Computed values

BiGa4Sb3 (P-43m), +2.4% (001) biaxial strain by DFT (PBEsol) -> density of states within about 0.2 eV of the Fermi level 0.034 states/eV per atom
AuAlO2 (P4/mmm) by r2SCAN meta-GGA (remark: doubtful: the average over energy may be far from the value at the Fermi level itself, and can even change the other way) -> density of states within about 0.2 eV of the Fermi level 0.396 states/eV per atom
IrCo2Ni (P4/mmm) by r2SCAN meta-GGA -> density of states within about 0.2 eV of the Fermi level 0.907 states/eV per atom, mean Fermi velocity 3.549 10⁵ m/s, spin polarisation near the Fermi level -50.84 %, largest spin moment on one atom 2.073 μB
zirconium tantalum niobium nitride ZrTaNb2N4 (Pmm2), -1% (001) biaxial strain by DFT (PBE) -> density of states within about 0.2 eV of the Fermi level 0.342 states/eV per atom
chromium molybdenum nitride CrMoN2 (R-3m), lattice parameters set to TiMoN2 values by DFT (PBEsol) -> density of states within about 0.2 eV of the Fermi level 0.578 states/eV per atom, spin polarisation near the Fermi level 37.74 %, largest spin moment on one atom 2.847 μB
SnSb2Se2Te2 (R-3m), +1.6% biaxial strain in the (0001) plane by r2SCAN meta-GGA -> density of states within about 0.2 eV of the Fermi level 0.360 states/eV per atom, mean in-plane stress, positive in tension 1.062 GPa
CsCl-type AuY by DFT (PBEsol) -> density of states within about 0.2 eV of the Fermi level 0.607 states/eV per atom, mean Fermi velocity 6.100 10⁵ m/s, shear modulus (Hill average) 32.66 GPa, Young's modulus (Hill average) 88.02 GPa, elastic constant C11 131.6 GPa, elastic constant C12 78.66 GPa
zirconium tantalum carbide ZrTaC2 (P4/mmm) by DFT-LDA -> density of states within about 0.2 eV of the Fermi level 0.281 states/eV per atom, mean Fermi velocity 7.413 10⁵ m/s
IrAgCuIn intermetallic (Pmmm), -2.25% (001) biaxial strain by DFT-LDA -> density of states within about 0.2 eV of the Fermi level 0.272 states/eV per atom, mean Fermi velocity 6.656 10⁵ m/s
AsBiNb2S4 (P-3m1) by revPBE -> density of states within about 0.2 eV of the Fermi level 0.289 states/eV per atom
PdFe intermetallic (P-6m2) by SCAN -> density of states within about 0.2 eV of the Fermi level 0.959 states/eV per atom, mean Fermi velocity 3.350 10⁵ m/s, spin polarisation near the Fermi level -74.29 %, largest spin moment on one atom 3.054 μB [lab value: PdFe (CuAuI type, P4/mmm): ordered moment = 2.85 μB (for Fe)]
AsGeNZn (P3m1), external pressure of 7.5 GPa by SCAN -> density of states within about 0.2 eV of the Fermi level 0.474 states/eV per atom
InGaNAs (R3m) by DFT-LDA -> density of states within about 0.2 eV of the Fermi level 0.103 states/eV per atom, shear modulus (Hill average) 40.35 GPa, Young's modulus (Hill average) 106.3 GPa, elastic constant C11 162.1 GPa, elastic constant C12 71.08 GPa, elastic constant C13 54.51 GPa
AlIn4PSb4 (P4mm), external pressure of 8 GPa by RPBE (remark: doubtful) -> density of states within about 0.2 eV of the Fermi level 0.473 states/eV per atom
ordered Cs0.5Rb0.5 (P4/mmm) by r2SCAN meta-GGA -> density of states within about 0.2 eV of the Fermi level 0.885 states/eV per atom, mean Fermi velocity 5.012 10⁵ m/s
tantalum platinum selenide TaPtSe4 (P2/m), lattice parameters set to TaPtS4 values by r2SCAN+D3(BJ) -> density of states within about 0.2 eV of the Fermi level 0.554 states/eV per atom
nickel bismuth antimonide Ni4Bi3Sb (P-6m2), lattice parameters set to Pd4Bi3Sb values by DFT (PBEsol) -> density of states within about 0.2 eV of the Fermi level 0.737 states/eV per atom
BN2Sb (P3m1), lattice parameters set to AlBN2 values by DFT (PBE) -> density of states within about 0.2 eV of the Fermi level 0.188 states/eV per atom, mean Fermi velocity 4.447 10⁵ m/s
Ge2AsScO5 (P3m1), on the lattice of Ge2SbScO5 by DFT-LDA -> density of states within about 0.2 eV of the Fermi level 0.292 states/eV per atom
CrVAsP (P3m1), at 1.5 GPa by r2SCAN meta-GGA -> density of states within about 0.2 eV of the Fermi level 0.521 states/eV per atom, mean Fermi velocity 2.808 10⁵ m/s
Be3MnCoZn3 intermetallic (P-4m2), sheared by +4.5% between the [110] and [001] axes by DFT-LDA -> density of states within about 0.2 eV of the Fermi level 0.494 states/eV per atom, spin polarisation near the Fermi level 12.38 %, largest spin moment on one atom 1.598 μB, energy relative to the unstrained cell 6.893 meV/atom, shear stress 4.847 GPa
titanium tantalum ruthenium silicide TiTaRu2Si4 (P2/m) by DFT (PBE) -> density of states within about 0.2 eV of the Fermi level 0.522 states/eV per atom
As2BiPZn3 (P-6m2) by PBE+D3 -> density of states within about 0.2 eV of the Fermi level 0.149 states/eV per atom
tin platinum cobalt oxide SnPtCo2O4 (C2/m) by DFT (PBEsol) -> density of states within about 0.2 eV of the Fermi level 0.269 states/eV per atom